Computed values

Crystal  Symmetry  Case  Method  Isomer shift at Sb nuclei (InSb standard) [mm/s]  Signed quadrupole coupling constant (QCC) of Sb [mm/s]  Electric field gradient Vzz at Sb [×10²¹ V/m²]  EFG asymmetry parameter η at the Sb site
monoclinic BaPt2GeSb  P21/m, no. 11  121Sb Mössbauer spectroscopy  r2SCAN  0.79  -3.61  8.25  0.20